First-principles data

HSE06+SOC predicts that negative charge carriers (e⁻) in beta-stannous pyrophosphate (P-1, no. 2) has a thermopower S with 1e+18 carriers/cm³ at room temperature of -477 uV/K, a thermopower S with 1e+19 carriers/cm³ at room temperature of -283 uV/K, a thermopower S with 1e+20 carriers/cm³ at room temperature of -116 uV/K and a thermopower S with 1e+21 carriers/cm³ at room temperature of 8 uV/K.